Ag3Sn(100) (Pmmn)/calcium metaniobate (100) (Pbcn); r2SCAN+rVV10 (remark: this method failed a lab check: work of separation); ideal work of separation: 0.587 J m⁻²
P6/mmm YbSi2(11-20) on P63/mmc InSe(0001); r2SCAN+rVV10 (remark: this method failed a lab check: work of separation); ideal work of separation: 0.490 J m⁻²
P63mc PbI2(0001) [4H polytype] on R-3m KErTe2(0001); r2SCAN+rVV10; ideal work of separation: 0.226 J m⁻²; minimum interfacial distance: 3.64 angstrom; interface dipole potential step ΔV: 1.43 eV
indium phosphide (110) (F-43m)/hafnium oxide (110) (Pca2_1); r2SCAN+rVV10; ideal work of separation: 0.879 J m⁻²; minimum interfacial distance: 2.19 angstrom; interface dipole potential step ΔV: 1.12 eV
zirconium(0001) (P6_3/mmc)/iron(110) (Im-3m); r2SCAN+rVV10; ideal work of separation: 4.37 J m⁻²; minimum interfacial distance: 2.55 angstrom; contact potential: -0.638 eV
P63/mmc Mg(10-11) on Fm-3m CaO(100); r2SCAN+rVV10 (remark: this method failed a lab check: work of separation); ideal work of separation: 0.575 J m⁻²
tantalum dioxide (110) (P4_2/mnm)/cadmium sulfide (10-10) (P6_3mc); r2SCAN+rVV10 (remark: this method failed a lab check: work of separation); ideal work of separation: 1.09 J m⁻²
gold(100) (Fm-3m)/barium orthoplumbate (001) (I4/mmm); r2SCAN+rVV10 (remark: this method failed a lab check: work of separation); ideal work of separation: 0.833 J m⁻²
aluminum nitride (10-10) (P6_3mc)/scandium aluminate (110) (Pnma); r2SCAN+rVV10; ideal work of separation: 2.78 J m⁻²; minimum interfacial distance: 1.73 angstrom; interface dipole potential step ΔV: 0.151 eV
P42/mnm RuO2(110) on I-42d CuPN2(101); r2SCAN+rVV10 (remark: this method failed a lab check: work of separation); ideal work of separation: 1.26 J m⁻²
titanium dioxide (112) (I4_1/amd)/NaInS2(10-14) (R-3m); r2SCAN+rVV10; ideal work of separation: 0.785 J m⁻²; minimum interfacial distance: 2.20 angstrom; interface dipole potential step ΔV: 0.902 eV
thorium monophosphide (100) (Fm-3m)/gallium antimonide (100) (F-43m), lattice match 2; r2SCAN+rVV10 (remark: this method failed a lab check: work of separation); ideal work of separation: 1.49 J m⁻²
I-42d CuBSe2(101) on I4mm BaSrTi2O6(100) [perovskite (110)]; r2SCAN+rVV10; ideal work of separation: 0.633 J m⁻²; minimum interfacial distance: 1.36 angstrom; interface dipole potential step ΔV: 1.26 eV
dysprosium chloride (010) (Cmcm)/bismuth oxyselenide (103) (I4/mmm); r2SCAN+rVV10; ideal work of separation: 0.285 J m⁻²; minimum interfacial distance: 3.40 angstrom; interface dipole potential step ΔV: -0.0989 eV
tantalum diboride (0001) (P6/mmm)/4H silicon carbide (0001)A; r2SCAN+rVV10 (remark: this method failed a lab check: work of separation); ideal work of separation: 5.48 J m⁻²
Mg2NF(101) (I4_1/amd)/molybdenum disulfide (0001) (R3m); r2SCAN+rVV10; ideal work of separation: 0.418 J m⁻²; minimum interfacial distance: 2.84 angstrom; interface dipole potential step ΔV: -0.897 eV
copper(111) (Fm-3m)/yttrium oxyfluoride (0001) (R-3m); r2SCAN+rVV10 (remark: this method failed a lab check: work of separation); ideal work of separation: 0.470 J m⁻²
niobium diarsenide (10-1) (C2/m)/yttrium orthosilicate (20-1) (C2/c); r2SCAN+rVV10 (remark: this method failed a lab check: work of separation); ideal work of separation: 0.762 J m⁻²
titanium nitride (100) (Fm-3m)/AuSn(10-10) (P6_3/mmc), lattice match 2; r2SCAN+rVV10; ideal work of separation: 0.884 J m⁻²; minimum interfacial distance: 2.44 angstrom; contact potential: -1.52 eV
calcium chloride (010) (Pnnm)/arsenic triselenide (010) (P2_1/c); r2SCAN+rVV10; ideal work of separation: 0.261 J m⁻²; minimum interfacial distance: 3.19 angstrom; interface dipole potential step ΔV: 0.845 eV
Fm-3m LiF(100) on C2/m SrBi2O4(100); r2SCAN+rVV10; ideal work of separation: 0.233 J m⁻²; minimum interfacial distance: 3.07 angstrom; interface dipole potential step ΔV: -0.111 eV
Pnma SrZrO3(010) on Pm-3m BaSnO3(100); r2SCAN+rVV10; ideal work of separation: 3.10 J m⁻²; minimum interfacial distance: 2.02 angstrom; interface dipole potential step ΔV: -1.51 eV
Im-3m K(110) on R-3m HgIn(01-12); r2SCAN+rVV10; ideal work of separation: 0.846 J m⁻²; minimum interfacial distance: 3.35 angstrom; contact potential: -1.68 eV
potassium bromide (100) (Fm-3m)/Bi12GeO20(100) (I23); r2SCAN+rVV10; ideal work of separation: 0.434 J m⁻²; minimum interfacial distance: 2.57 angstrom; interface dipole potential step ΔV: -0.0961 eV
rubidium fluoride (100) (Fm-3m)/RbO(011) (Immm), lattice match 2; r2SCAN+rVV10; ideal work of separation: 0.288 J m⁻²; minimum interfacial distance: 2.82 angstrom; interface dipole potential step ΔV: 0.177 eV
TiRu(100) (Pm-3m)/zinc antimonate (100) (P4_2/mnm); r2SCAN+rVV10 (remark: this method failed a lab check: work of separation); ideal work of separation: 4.35 J m⁻²
Fm-3m SrF2(111) on P4/nmm PrOI(001); r2SCAN+rVV10; ideal work of separation: 0.190 J m⁻²; minimum interfacial distance: 3.26 angstrom; interface dipole potential step ΔV: 0.125 eV
hafnium tritelluride (001) (P2_1/m)/strontium titanate (100) (Pm-3m); r2SCAN+rVV10 (remark: this method failed a lab check: work of separation); ideal work of separation: 0.432 J m⁻²
I41/amd Mo2N(001) on Imma Zn2SnO4(001) [spinel (100)]; r2SCAN+rVV10 (remark: this method failed a lab check: work of separation); ideal work of separation: 2.82 J m⁻²
Pm-3m Ti3AlN(110) on Fd-3m Gd2Sn2O7(110); r2SCAN+rVV10 (remark: this method failed a lab check: work of separation); ideal work of separation: 3.73 J m⁻²
gold(111) (Fm-3m)/Hf5Si3(0001) (P6_3/mcm); r2SCAN+rVV10; ideal work of separation: 4.02 J m⁻²; minimum interfacial distance: 2.47 angstrom; contact potential: 2.09 eV
Fm-3m RbCl(100) on F-43m BAs(110); r2SCAN+rVV10; ideal work of separation: 0.213 J m⁻²; minimum interfacial distance: 3.69 angstrom; interface dipole potential step ΔV: -0.335 eV